DFT results

ScInO3 (R-3)
functional: G0W0+BSE
BSE refractive index at 589 nm: 2.124